Computed values

Task: estimate the harmonic transition-state theory on optB88-vdW//rev-vdW-DF2 result for the reaction Al(C2H5)(EtCp)* → Al(C2H5)* + (EtCp)* on Al/Co-terminated CoAl(110) (remark: the same calculation in rev-vdW-DF2 missed its lab check on barriers; the program warned about an electronic state; the saddle has no imaginary mode on a rigid slab).
Answer: lg(k_fwd/s⁻¹) at 200 °C 7.7, lg(k_fwd/s⁻¹) at 300 °C 8.7 and lg(k_fwd/s⁻¹) at 400 °C 9.4

Task: estimate the harmonic transition-state theory on optB88-vdW//rev-vdW-DF2 result for the reaction COOH* → CO2* + H* on Mo/N-terminated β-Mo2N(001) (remark: the same calculation in rev-vdW-DF2 missed its lab check on barriers).
Answer: lg(k_fwd/s⁻¹) at 200 °C 4.3, lg(k_fwd/s⁻¹) at 300 °C 5.7, lg(k_fwd/s⁻¹) at 400 °C 6.7 and log10 kb (s⁻¹ per site, unit coverages) at 300 °C -2.2

Task: estimate the harmonic transition-state theory on rev-vdW-DF2 result for Cl–H bond scission in adsorbed HCl on Ir(111) with a Cl precoverage of 6.8 × 10^14 cm⁻² (in-plane cell area 1.03 nm²) (remark: this method missed its lab check on clean surfaces' barriers; an adsorbed state may be short-lived).
Answer: lg(k_fwd/s⁻¹) at 200 °C 12.1, lg(k_fwd/s⁻¹) at 300 °C 12.1 and lg(k_fwd/s⁻¹) at 400 °C 12.1

Q: What does harmonic transition-state theory on optB88-vdW//rev-vdW-DF2 give for the reaction Me-amd* + O* → CH3NC(CH3)NCH2* + OH* on Ru(10-11) (Me-amd: N,N'-dimethylacetamidinate) (remark: the same calculation in rev-vdW-DF2 missed its lab check on barriers)?
A: The log10 k_fwd (s⁻¹ per site, unit coverages) at 200 °C is -2.1, the log10 k_fwd (s⁻¹ per site, unit coverages) at 300 °C is 0.6, the log10 k_fwd (s⁻¹ per site, unit coverages) at 400 °C is 2.4 and the log10 kb (s⁻¹ per site, unit coverages) at 300 °C is 1.5.

Q: What does harmonic transition-state theory on RPBE//rev-vdW-DF2 give for the reaction Rh(C2H4)2(Cp)* → Rh(cyclo[CCHCHCHCH])(C2H4)2* + H* on Rh(111) precovered with 1.9 (Cp) per nm² (in-plane cell area 1.57 nm²) (remark: may be too fast, as any rise to the separated fragments isn't counted; the reactant is unbound in this method, so this means little)?
A: The lg(k_fwd/s⁻¹) at 200 °C is 9.9, the lg(k_fwd/s⁻¹) at 300 °C is 10.5 and the lg(k_fwd/s⁻¹) at 400 °C is 10.9.

Q: What does harmonic transition-state theory on RPBE//rev-vdW-DF2 give for the reaction Mo(CH2CHCH2)Cp(CO)2* → Mo(CH2CHCH2)Cp(CO)* + CO* on Mo(321) (remark: the barrier may be far too high, as the path may not begin at the reactant's lowest pose)?
A: The lg(k_fwd/s⁻¹) at 200 °C is 2.4, the lg(k_fwd/s⁻¹) at 300 °C is 4.5, the lg(k_fwd/s⁻¹) at 400 °C is 5.9, the log10 kb (s⁻¹ per site, unit coverages) at 300 °C is -6.2 and the log10 of the reaction probability per gas-surface collision at 300 °C is 0.0.

Task: estimate the harmonic transition-state theory on optB88-vdW//rev-vdW-DF2 result for the surface reaction Mo(PF3)4(ad) → Mo(PF3)3(ad) + PF3(ad) on Si-terminated MoSi2(10-11) (hexagonal phase) (remark: the same calculation in rev-vdW-DF2 missed its lab check on barriers).
Answer: lg(k_fwd/s⁻¹) at 200 °C 6.8, lg(k_fwd/s⁻¹) at 300 °C 7.9, lg(k_fwd/s⁻¹) at 400 °C 8.6 and log10 kb (s⁻¹ per site, unit coverages) at 300 °C -5.3

Task: estimate the harmonic transition-state theory on RPBE//rev-vdW-DF2 result for the elementary step AlFI* + * → AlI* + F* on Al3Ta(110) with Al termination.
Answer: lg(k_fwd/s⁻¹) at 200 °C 6.4, lg(k_fwd/s⁻¹) at 300 °C 7.6 and lg(k_fwd/s⁻¹) at 400 °C 8.4